DFT results

We ran r2SCAN meta-GGA on the 193Ir Mössbauer spectrum of TiRhIr6 (Fm-3m) and found that its quadrupole splitting (Ir) is 1.24 mm/s, its field gradient Vzz (Ir) is 8.02 ×10²¹ V/m² and its field gradient's asymmetry (Ir) is 0.15.
When CrVO4 (C2/m) is calculated with r2SCAN+U, the universal anisotropy index is 0.65.
We ran r2SCAN+rVV10 on TlCe2Se6 (Immm, #71) and found that its mean Bader charge (Tl) is 0.62 e, its mean Bader charge (Ce) is 1.81 e and its mean Bader charge (Se) is -0.71 e.
We ran r2SCAN+rVV10 on AuSeO4 (P-1, #2) (at 300 K) and found that its lattice thermal conductivity (a) is 2.6 W/(m K), its lattice thermal conductivity (b) is 0.99 W/(m K) and its lattice thermal conductivity (c) is 1.9 W/(m K).
We ran r2SCAN+rVV10 and r2SCAN on AgInGeSe4 (I-4, #82) and found that its hole polaron binding is 21 meV.
We ran r2SCAN meta-GGA on Au-197 Mossbauer data on Pd2AuGe4 (R-3m, #166) and found that its quadrupole splitting (Au) is -1.78 mm/s, its field gradient Vzz (Au) is -16.7 ×10²¹ V/m² and its field gradient's asymmetry (Au) is 0.00.
We ran r2SCAN meta-GGA on LaIrGaN (P4/nmm) and found that its field gradient Vzz (Ir) is 20.9 ×10²¹ V/m² and its field gradient's asymmetry (Ir) is 0.00.
We ran r2SCAN meta-GGA on Ca2EuIrO6 (R-3, #148) and found that its quadrupole coupling size (Ir) is 72.5 MHz and its highest NQR line (Ir) is 36.2 MHz.
When the 189Os Mössbauer spectrum of Ca2OsO6 (P42/mnm) is calculated with r2SCAN meta-GGA, the quadrupole coupling (Os) is -3.80 mm/s, the field gradient Vzz (Os) is -5.34 ×10²¹ V/m² and the field gradient's asymmetry (Os) is 0.50.
We ran r2SCAN+rVV10 on Sn(NH2)2F2 (C2/m, #12) (at 300 K) and found that its frequency below which heat is carried (90%) is 359 cm-1.
We ran r2SCAN+rVV10 and r2SCAN on (C4H10N2)(C6H6O2) (P-1) and found that its electron polaron mass is 6.7 m_e.
When the LaInO3 (010)/Ir (001) interface is calculated with r2SCAN+rVV10 with HSE06 band edges, the electron barrier is 1.73 eV.